Computed values

Cu2O(100) with 5.6 bridging OH per nm² (a model of copper's native oxide), reaction O-H* + Ru(chd)(CO)3 → O-Ru(CO)3(chd·H)* (Ru(chd)(CO)3 = tricarbonyl(1,3-cyclohexadiene)ruthenium), 1.43 nm² cell
functional: rev-vdW-DF2//r2SCAN+rVV10
remark: r2SCAN+rVV10 missed its lab check on barriers; a lower path may exist
activation barrier from the adsorbed state: 1.49 eV
ΔE‡ relative to the separated reactants: 0.90 eV

rutile titanium dioxide [No. 136], Mg at the Ti position, charge -1, spin 1/2, about Cs symmetry, nucleus: Mg with 6 O at 2.03 to 2.08 Å, part of the defect, 2.08 Å from the atom with the most spin
functional: r2SCAN on HSE06 geometries
remark: this charge is never the stable one
²⁵Mg quadrupolar coupling constant CQ: 2.42 MHz
∫(ρ↑ − ρ↓) dV over the atom's Voronoi cell: -0.004 electrons

Σ57 (227)[1-10] symmetric tilt grain boundary in fcc Ir
functional: RPBE
remark: not checked against measurements; the cut leaves faces that lie above the crystal's plain ones
work of separation per unit area: 4.26 J/m²

reaction ScCp2Cl(g) + 2 [Al(N(CH3)2)3]2(g) → Al3Sc(s) + AlCl(g) + 12 CH3NCH2(g) + 5 C2H2(g) + 6 H2(g)
functional: RPBE//rev-vdW-DF2
remark: this method missed its lab check, putting depositions too far uphill
ΔE_elec of reaction: 27.82 eV
ΔG_rxn (200 °C, each gas at 1 bar): 9.11 eV
ΔG_rxn (300 °C, each gas at 1 bar): 5.80 eV
ΔG_rxn (400 °C, each gas at 1 bar): 2.46 eV

InGaZnO4 [P2/m], Sb on Ga's site, with its cations ordered, net spin 1 μB at charge +1 and 0 μB at charge 0
functional: HSE06 hybrid DFT
remark: one charge is never the lowest (negative U); such values missed their lab check
E_rel (q = +1, from the q = 0 geometry): 1.14 eV
Huang–Rhys factor S for relaxation in charge state +1 from the geometry of charge state 0: 41
effective mode energy in charge state +1, one-dimensional +1/0 configuration coordinate: 24 meV
E_rel (q = 0, from the q = +1 geometry): 0.89 eV
Huang–Rhys factor S for relaxation in charge state 0 from the geometry of charge state +1: 29
effective mode energy in charge state 0, one-dimensional +1/0 configuration coordinate: 25 meV

rutile SnO2 [P42/mnm], interstitial Al
functional: DD-RSH-CAM
nearest-neighbour distance dNN of Al (neighbour: O), charge +3: 1.77 Å

splitting of surface-bound MoO(N(CH₃)₂) into surface-bound MoO and N(CH₃)₂ fragments on the (110) face of molybdenum
functional: optB88-vdW//rev-vdW-DF2
remark: the same calculation in rev-vdW-DF2 missed its lab check; no saddle, as the path falls straight to the products
activation energy along the proposed path, from the adsorbed reactant: 0.54 eV

WSi₂ (C11b), (103)[010] symmetric tilt GB, Cu on W site, solute concentration at the boundary of 1 atom/1.00 nm²
functional: DFT (PBEsol)
remark: not checked against measurements
change in Griffith work of interfacial separation per solute atom (Rice-Wang, negative if embrittling), solute at the energetically preferred site on either fracture surface: -2.21 eV

amorphous InGaO_x (In/Ga = 1/5), O atom (neighbours Ga at 1.85 Å (which has 4 O), Ga at 1.85 Å (4 O), In at 2.13 Å (4 O); 2.86 Å from the defect) at an O vacancy (charge +1; the missing O was bonded to 1 In and 2 Ga; nearest metals Ga at 1.8 Å, In at 2.0 Å, Ga at 2.5 Å, Ga at 3.4 Å and Ga at 3.5 Å)
functional: r2SCAN meta-GGA
remark: a learned potential made the glass
spin-up minus spin-down s-electron count in the atomic PAW sphere: 0.009 electrons
p-electron spin moment of the atom within its PAW sphere: 0.055 electrons

Ti substituting for Mo at the (112)[1-10] symmetric tilt grain boundary in C11b MoSi2, one solute atom per 0.82 nm²
functional: DFT (PBEsol)
remark: not checked against measurements
change in Griffith work of interfacial separation per solute atom (Rice-Wang, negative if embrittling), solute at the energetically preferred site on either fracture surface: 0.12 eV

gas-phase reaction CaI2 → CaI + I
functional: a collision-limit estimate on ωB97M(2)//PBE0-D3(BJ)
remark: not checked against measurements
upper-bound log10 k(p→∞) at 200 °C, with k in s⁻¹: -21.9
upper-bound log10 k(p→∞) at 300 °C, with k in s⁻¹: -15.2
upper-bound log10 k(p→∞) at 400 °C, with k in s⁻¹: -10.5

methylated amorphous SiO₂ with 2.8 Si-CH₃/nm² and 1.4 OH/nm² (model of SiOCH), Hf(NO3)4 adsorbed, 1.45 nm² supercell
functional: r2SCAN+rVV10
remark: not checked against measurements; one patch of a glass that a learned potential made; the slab may have a lower form
adsorption energy of the intact molecule, negative when bound: -1.11 eV

gaseous MoH(NMe2)3
functional: ωB97M(2)//PBE0-D3(BJ)
remark: a ground state's spin is unsure
relative energy of the singlet state with respect to the triplet: -12.6 kJ mol⁻¹

adsorbed SiH₂ on a bare α-Al₂O₃ (0001) surface, adsorbed without dissociation, 0.73/nm²
functional: rev-vdW-DF2//r2SCAN+rVV10
remark: not checked against measurements; at best metastable, as a reacted form is lower in r2SCAN+rVV10
adsorption energy E_ads (negative = exothermic): -2.27 eV

ionizing electron–Ru(C₆H₆)(C₄H₆) collision in the gas phase that yields the Ru(C₄H₆) cation, a neutral C₆H₆ fragment and 2 free electrons, ligand: butadiene
functional: B2GP-PLYP-D3(BJ)//ωB97X-D3(BJ)
remark: not checked against measurements
reaction threshold energy from thermochemistry at 0 K: 9.88 eV

tetragonal (P42/nmc) phase of HfO₂ doped with La on 6.25% of cation sites, with 1.56% of the O sites vacant for charge compensation, in-plane cell vectors of the polar phase's (111) plane scaled by -3% biaxial strain, own orientation of lowest energy, one special quasi-random Hf₃₀La₂O₆₃ cell
functional: r2SCAN meta-GGA
remark: not checked against measurements; the tetragonal cell is distorted, and is tetragonal only on average
short lattice constant of the pseudocubic cell: 5.091 Å
second-longest pseudocubic lattice parameter: 5.120 Å
long-axis lattice parameter of the pseudocubic cell: 5.164 Å